CuBi5S8 (C2, monoclinic) by HSE06 with spin–orbit coupling → thermoelectric power of the undoped crystal at 300 K -271 μV/K, thermoelectric power of the undoped crystal at 600 K -143 μV/K, thermoelectric power of the undoped crystal at 900 K -100 μV/K
AuLaBaTeSe2 (Cmcm, orthorhombic) by r2SCAN with spin–orbit coupling → thermoelectric power of the undoped crystal at 900 K 0 μV/K
GaAuO2 (R-3m, rhombohedral) by HSE06 with spin–orbit coupling → S_a (undoped, 600 K) 331 μV/K, S_a (undoped, 900 K) 226 μV/K, thermopower S (undoped, c direction, 600 K) -580 μV/K, thermopower S (undoped, c direction, 900 K) -444 μV/K
cubic argentous oxide by HSE06 with spin–orbit coupling → thermoelectric power of the undoped crystal at 600 K -305 μV/K, thermoelectric power of the undoped crystal at 900 K -250 μV/K
BeAs2 (C2/c, monoclinic) by r2SCAN with spin–orbit coupling (remark: The undoped crystal's own electrons and holes change the coefficient by 10 μV/K or more up to 10¹⁸ per cm³ at 600 K and up to 10¹⁹ at 900 K, and the second set's often at heavier doping and lower temperature too. Those values hang on the gap, and on giving electrons and holes the same relaxation time. r2SCAN usually makes a gap too narrow. HSE06 gives these bands a gap of 0.92 eV) → S (undoped, third-best conducting axis, 300 K) 6 μV/K, S (undoped, third-best conducting axis, 600 K) 18 μV/K, S (undoped, third-best conducting axis, 900 K) 45 μV/K
orthorhombic copper zinc silicon selenide by r2SCAN with spin–orbit coupling (remark: The undoped crystal's own electrons and holes change the coefficient by 10 μV/K or more up to 10¹⁸ per cm³ at 900 K, and the second set's often at heavier doping and lower temperature too. Those values hang on the gap, and on giving electrons and holes the same relaxation time. r2SCAN usually makes a gap too narrow. HSE06 gives these bands a gap of 1.64 eV) → thermoelectric power of the undoped crystal at 600 K -543 μV/K, thermoelectric power of the undoped crystal at 900 K -384 μV/K
tetragonal thallium indium ditelluride (I4/mcm, tetragonal) by HSE06 with spin–orbit coupling → S_a (undoped, 600 K) 11 μV/K, S_a (undoped, 900 K) -23 μV/K, thermopower S (undoped, c direction, 600 K) -624 μV/K, thermopower S (undoped, c direction, 900 K) -447 μV/K
K2Sn2O3 (I213) by HSE06 with spin–orbit coupling → thermoelectric power of the undoped crystal at 900 K 526 μV/K
BaMgBiF (P4/nmm) by HSE06 with spin–orbit coupling → thermoelectric power of the undoped crystal at 600 K -52 μV/K, thermoelectric power of the undoped crystal at 900 K -62 μV/K
ordered CdTe0.25S0.75 (R3m, rhombohedral) by HSE06 with spin–orbit coupling → S_a (undoped, 300 K) -74 μV/K, S_a (undoped, 600 K) -46 μV/K, S_a (undoped, 900 K) -43 μV/K, thermopower S (undoped, c direction, 300 K) -725 μV/K, thermopower S (undoped, c direction, 600 K) -436 μV/K, thermopower S (undoped, c direction, 900 K) -344 μV/K
NiPt2Ge (Fmmm, orthorhombic) by HSE06 with spin–orbit coupling → S_a (undoped, 300 K) 16 μV/K, S_a (undoped, 600 K) 19 μV/K, S_a (undoped, 900 K) 7 μV/K, thermopower S (undoped, b direction, 300 K) 14 μV/K, thermopower S (undoped, b direction, 600 K) 19 μV/K, thermopower S (undoped, b direction, 900 K) 10 μV/K
CaAl2Si2-type Cd2BaAs2 by r2SCAN with spin–orbit coupling (remark: The undoped crystal's own electrons and holes change the coefficient by 10 μV/K or more up to 10¹⁹ per cm³ at 900 K, and the second set's often at heavier doping and lower temperature too. Those values hang on the gap, and on giving electrons and holes the same relaxation time. r2SCAN usually makes a gap too narrow. HSE06 gives these bands a gap of 0.88 eV) → thermoelectric power of the undoped crystal at 600 K -332 μV/K, thermoelectric power of the undoped crystal at 900 K -228 μV/K